DFT results

| formula | system | functional | remark | result |
|---|---|---|---|---|
| the reaction RhF6* → RhF5* + F* on Rh(111) precovered with 5.0 C2H5 per nm² | 1.01 nm² cell | harmonic transition-state theory on rev-vdW-DF2 | this method missed its lab check on clean surfaces' barriers; may be too fast, as any rise to the separated fragments isn't counted | log10(k$_f$/s⁻¹) at 200 °C 2.5; log10(k$_f$/s⁻¹) at 300 °C 4.5; log10(k$_f$/s⁻¹) at 400 °C 5.9 |
| rock salt GaN with Sr on 4.17% of the cation sites and Hf on 4.17% of the cation sites | stress-free, one quasi-random Ga44Sr2Hf2N48 cell | HSE06 on r2SCAN+rVV10 geometries | this method missed its lab check | calculated E$_g$ (counting any defect levels) 1.78 eV |